## Mo(CO)6 adsorbed on bare In0.5Ga0.5As(110), coverage 0.69 per nm², intact
r2SCAN+rVV10 results
remark: this method missed its lab check; the alloy is an ordered stand-in
adsorption energy (negative if bound): -0.58 eV

## wurtzite GaN (No. 186), Mn-Mg pair (Mn(Ga)–Mg(Ga)), lowest-energy structure taken separately for each charge
DD-r2SCAN results
remark: not checked against measurements
relaxation volume (charge 0): 2.4 Å³
slope of the formation energy with tensile biaxial strain in the (001) plane (charge 0): -101 meV/%
slope of the formation energy with tensile strain under uniaxial stress along [100] (charge 0, minimum over orientations): -73 meV/%
slope of the formation energy with tensile strain under uniaxial stress along [100] (charge 0, maximum over orientations): -14 meV/%

## SiCl₂F* → SiCl₂* + F* on Si/Ti-terminated Ti₅Si₃(0001)
r2SCAN+rVV10//rev-vdW-DF2 results
remark: the same calculation in rev-vdW-DF2 missed its lab check; run without spin, with rev-vdW-DF2's change with spin added; the program warned about an electronic state; the barrier may be too low, as DFT didn't follow the whole path
activation barrier from the adsorbed reactant: 0.86 eV

## 4H-CSi, C-Mg pair (Cᵢ–Mg(Si)), cubic-like Si lattice site (k), N↑ − N↓ = 1 at charge +1 and 0 at charge 0 (moments in μB), local-minimum but not lowest-energy structure at charge +1
DD-r2SCAN results
remark: such values missed their lab check
emission width at 0 K (electron capture at charge +1): 0.42 eV

## zinc-blende GaP, Si-Si pair (Si(Ga)–Si(Ga)), q = +1, C2v
HSE06 at r2SCAN's lattice results
mean distance from Si to 4 P neighbours (for the other of the defect's two Si, 64-site cell, one k-point): 2.286 Å
mean distance from Si to 4 P neighbours (for one of the defect's two Si, 64-site cell, one k-point): 2.286 Å

## (2×1)-reconstructed Si(100) surface with each dimer capped by one NH₂ and one H and all NH₂ on the same side of the row, band of the symmetric N-H stretch of NH2 bonded to Si (2 modes per cell) at the reacting site before the step N-H* + Hf(NEtMe)4 → N-Hf(NEtMe)3* + HNEtMe, in-plane cell area of 1.2 nm²
r2SCAN+rVV10 results
harmonic wavenumber (intensity-weighted mean): 3479 cm-1
anharmonic wavenumber (Morse estimate): 3320 cm-1
harmonic wavenumber with D in place of H: 2515 cm-1

## β-Si3N4(0001) with 6.0 NH2 and 6.0 NH per nm², band of the free N-H stretch of hydrogen-bonded NH2 bonded to Hf and Si (one mode per cell) at the reacting site after the step N-HfCl2(NH2)* + NH3 → N-HfCl(NH2)2* + HCl (earlier: HfCl4 binds at N-H and loses Cl as HCl, then NH3 replaces the grafted group's Cl with NH2, releasing HCl), 1.5 nm² cell
rev-vdW-DF2 results
remark: such values missed their lab check in r2SCAN+rVV10; the product may have lower forms
harmonic wavenumber: 3351 cm-1

## amorphous Ga-Zn-O with Ga:Zn = 1:5, Zn atom (bonded to 4 O; 3.78 Å from the defect) (the lower in coupling of 2 such) at an O vacancy (charge +2; the missing O was bonded to 1 Ga and 2 Zn; nearest metals Zn at 2.0 Å, Zn at 2.7 Å, Ga at 2.7 Å, Zn at 2.8 Å and Zn at 3.0 Å)
LAK on r2SCAN geometries results
remark: such values missed their lab check; a learned potential made the glass; includes a lasting rearrangement of the glass
quadrupole coupling C_Q of ⁶⁷Zn: -35.1 MHz

## gaseous Os(C9H12)(acac)2 (C9H12 has SMILES C1=CC2CC=CC(C1)C2), from the crystalline phase in P-1 with Z_prim = 2, hypothetical structure borrowing the Ru analogue's packing
r2SCAN on an unrelaxed geometry taken from a crystal results
energy of the S = 1 state relative to the S = 0 state: 231 kJ/mol

## β-ZrF₄(100) slab, reaction Zr* + 4 F* + 3 CH3COOH(g) → Zr vacancy + ZrF(CH3COO)3(g) + 3 HF(g) at a top Zr atom (originally bonded to 6 F), surface area of 1.54 nm² per cell
RPBE//r2SCAN+rVV10 results
remark: r2SCAN+rVV10 missed its lab check on which materials etch
overall reaction energy per atom removed: 1.70 eV

## uncovered (0001) face of ruthenium, gain peak (mostly the antisymmetric C-H stretch of CH3 bonded to C) in the infrared difference spectrum (after less before, reacting groups only, field normal to the surface, 20 cm-1 line width) of the step AlMe2(OiPr) → AlMe(OiPr)* + Me*, in-plane cell area of 1.0 nm²
r2SCAN+rVV10 results
remark: such values missed their lab check in r2SCAN+rVV10; the product may have lower forms
harmonic wavenumber: 3103 cm-1

## an adlayer of CH3CH(CH2)CH3 on Al/Ru-terminated RuAl(110), 1.01 nm² cell
rev-vdW-DF2 results
work function (3.9 per nm²): 3.27 eV
mean Bader charge per adsorbate (3.9 per nm²): -0.40 e
work function (4.9 per nm²): 3.96 eV
mean Bader charge per adsorbate (4.9 per nm²): -0.30 e